First-principles data

When a neutral Se-on-Ag antisite in CsAgAu₂Se₂ (space group C2/m, monoclinic) (36-atom cell, from the pure elements) is calculated with LDA (remark: doubtful: it includes the strain energy of another functional's geometry), the defect formation enthalpy ΔH_f is 0.83 eV.
We ran MS-PBEl on CrFePd₂Pt₄ (space group P4/mmm, tetragonal) and found that its total magnetic moment per atom is 0.95 μ_B/atom.
We ran r2SCAN+rVV10 on a 2D slab of MnAs₂F₁₂ (space group P1̄, triclinic) (1 layer) and found that its total magnetic moment per atom is 0.33 μ_B/atom.
We ran r2SCAN on a neutral Ta vacancy defect in TaSiC₂ (space group R3m, rhombohedral) (28-atom cell) (remark: doubtful: the average over energy may be far from the value at the Fermi level itself, and can even change the other way) and found that its near-Fermi-level density of states (DOS, window half-width ≈ 0.4 eV) is 0.235 states/eV per atom.
We ran PBEsol+DMFT on TiNbMoZn (space group P4mm, tetragonal) and found that its maximum dynamically screened moment of a d shell in the paramagnetic state is 0.110 μ_B, its largest equal-time local magnetic moment of any d shell is 1.763 μ_B and its quasiparticle mass renormalization is 1.121.
When LaPu₂B₆C₃ (space group R3̄m, rhombohedral) is calculated with HSE06 (remark: not the ground state), the theoretical bandgap energy is 0.00 eV.
We ran HSE06 on a (100) slab of TiCu₃ (space group Pmmn, orthorhombic) (6.4 Å film) and found that its E_vac − E_F is 4.48 eV.
We ran PBEsol on Zr2Ni2GeSb (space group I-42d) and found that its lowest optical phonon frequency at Γ (imaginary shown as negative) is 99.07 cm^-1.
We ran r2SCAN on a film, in (010) orientation, of MnCr₂TaO₈ (about 10 Å thick (on the ordered crystal's own axes), with Se for the outermost O) and found that its total magnetic moment per atom is 0.72 μ_B/atom.
We ran HSE06 on Mo₇Cr (space group R3̄m, rhombohedral) and found that its near-Fermi-level density of states (DOS, window half-width ≈ 0.4 eV) is 0.479 states/eV per atom.
We ran r2SCAN on a (010) slab of monoclinic wolframite-type CuWO₄ (space group P2/c, monoclinic) (5.5 Å film) (remark: not the ground state) and found that its surface energy is 0.40 J m-2.
We ran PBEsol on Zn₈Se₄Te₃S (space group R3m, rhombohedral) and found that its hole eff. mass (directional harmonic avg.) is 0.209 m₀ and its mixing energy relative to Zn₂SeTe and Zn₂SeS in the R3m structure is 11.92 meV atom⁻¹.